Calculated properties

PET-OMat-S (machine-learned potential) predicts that the (10-10) surface plane of hexagonal NiSe (slab thickness = 6.3 Å) has a surface energy of 0.4 J/m2. SevenNet-l3i5 (machine-learned potential) gives the (1 1 0) surface plane of cubic BP (slab thickness = 14.4 Å) a surface energy of 1.6 J/m2. DFT-r2SCAN predicts that the (10-10) surface plane of intermetallic CoAl in R-3m, #166 (slab thickness = 5.4 Å) (remark: doubtful: it includes the strain energy of another functional's geometry) has a surface energy of 1.7 J/m2. MACE-MPA-0 (machine-learned potential) predicts that the (001) surface of Sc2InN3 in Immm (19.2 Å film) has a surface energy of 2.6 J/m2.